Within PBE0@PBE, BaSrZrSnO6 (I-4) is found to have a theoretical band gap of 6.73 eV.

hafnium germanate (Cmmm) was studied in PBEsol, where its theoretical band gap equals 1.50 eV.

Within PBE, Al3GaNAs3 (Cm) is found to have a mean distance from Ga to its nearest neighbour of 2.105 Å and a mean distance from Al to its nearest neighbour of 1.946 Å.

The (110) surface of indium antimonide-I (9.4 Å thick film) was studied in PBE, where its mean distance to the nearest neighbour equals 2.856 Å, its distance between the film's outermost nuclei equals 7.669 Å and its shortest distance between two atoms equals 2.845 Å.

Within MACE-MPA-0 (machine-learned potential), Hf2TiSi3O12 (P2) (remark: doubtful: the cell and its end members may not have kept one structure) is found to have an energy of mixing from TiSiO4 and HfSiO4 in the P2 structure of -11.94 meV/atom.

Within LDA, the (010) surface of TaW2Mo (Cmm2) (9.0 Å thick film) is found to have a density of states within about 0.2 eV of the Fermi level of 0.717 states/eV per atom.

The (11-20) surface of Mg2PCl (P-6m2) (9.0 Å thick film) was studied in r²SCAN, where its mean distance to the nearest neighbour equals 2.566 Å, its distance between the film's outermost nuclei equals 7.504 Å and its shortest distance between two atoms equals 2.533 Å.

Within PBEsol, a palladium-on-platinum substitution (Pd_Pt) (site 1 of 3) in tetragonal Pt3Al (P4/mbm) (1 of 24 replaced) is found to have a density of states within about 0.4 eV of the Fermi level of 0.534 states/eV per atom.

TiWC (P3m1) was studied in PET-OMAD-S (machine-learned potential), where its volume equals 12.3 Å³ per atom.

Within PBEsol, a neutral missing carbon atom (V_C) in Ge4SiC (P3m1) (24-site supercell, all Δμ = 0 relative to the elemental phases) (remark: doubtful: it includes the strain energy of another functional's geometry) is found to have a defect formation energy of -1.26 eV.

Within PBE, Cs3RbPt2Cl12 (P-4m2) is found to have a transverse speed of sound in a polycrystal of 1.153 km/s and an elastic Debye temperature of 120.1 K.

Within PET-OMat-S (machine-learned potential), the (110) surface of Fe2CoNi (P4/mmm) (8.1 Å film) (remark: doubtful: the cells may differ in a second way, such as a distortion that only some of them made, so their differences needn't come from the stated change) is found to have a surface energy of 2.00 J/m².

Within PBEsol, AlIn2B3N6 (P31m) is found to have a highest zone-centre vibration of the computed cell of 1093 cm⁻¹ and a hole mass (harmonic mean over directions) of 0.663 m_e.

Within r²SCAN, the (111) surface of vacancy-ordered double perovskite cesium hexachloromolybdate(IV) (6.1 Å thick film) is found to have an electron affinity of 5.08 eV.

Within PBE, the (100) surface of SrZnNF (P4/nmm) (7.3 Å thick film) (remark: doubtful: it includes the strain energy of another functional's geometry) is found to have a surface energy of 0.42 J/m².

Within MS2, HfTi2VSi4 (Pmmm) is found to have a density of states within about 0.4 eV of the Fermi level of 0.540 states/eV per atom.